mBEEF gives tetragonal PbGeAs$_{2}$ (space group I$\bar{4}$2d) (constrained to the CdGeAs$_{2}$ lattice) a mean density of states in a window of roughly ±0.2 eV centred on E$_{F}$ of 0.361 states/eV per atom.

DFT-r2SCAN gives rhombohedral MgFeCl$_{6}$ (space group R$\bar{3}$) (remark: doubtful: the average over energy may be far from the value at the Fermi level itself, and can even change the other way) a mean density of states in a window of roughly ±0.2 eV centred on E$_{F}$ of 0.712 states/eV per atom and a spin polarization near the Fermi level of 78.81 %.

LAK gives TiVN2 (space group C2/m) (+1.5% uniaxial strain along [001]) a mean density of states in a window of roughly ±0.2 eV centred on E$_{F}$ of 0.311 states/eV per atom.

rMS-RPBEl gives trigonal Ti$_{2}$CrRuN$_{4}$ (space group P3m1) (constrained to the Mo$_{2}$CrRuN$_{4}$ lattice) a mean density of states in a window of roughly ±0.2 eV centred on E$_{F}$ of 0.634 states/eV per atom.

DFT-PBEsol predicts that CrCo5 (space group Cmmm) (remark: doubtful) has a mean density of states in a window of roughly ±0.2 eV centred on E$_{F}$ of 1.327 states/eV per atom, a spin polarization near the Fermi level of -37.89 % and a maximum local spin moment of 1.475 μ_B.

revTPSS gives BaIrGeO6 (space group P312) a mean density of states in a window of roughly ±0.2 eV centred on E$_{F}$ of 0.385 states/eV per atom, a spin polarization near the Fermi level of 50.49 % and a maximum local spin moment of 1.349 μ_B.

PBEsol+SOC gives tetragonal UCo$_{2}$Ge$_{2}$ (space group I4/mmm) ((001)-plane biaxial strain: +2.4%, cell clamped out of plane) (remark: doubtful: the cells may be in different spin or electronic states, so their differences needn't come from the stated change) a mean density of states in a window of roughly ±0.2 eV centred on E$_{F}$ of 1.832 states/eV per atom, a maximum local spin moment of 0.738 μ_B and a maximum absolute site-resolved orbital moment m$_{orb}$ of 0.099 μ_B.

DFT-r2SCAN predicts that orthorhombic Ni$_{3}$AgCuIn$_{3}$ (space group Pmm2) (constrained to the Ni$_{3}$AgCuAl$_{3}$ lattice) has a mean density of states in a window of roughly ±0.2 eV centred on E$_{F}$ of 0.402 states/eV per atom.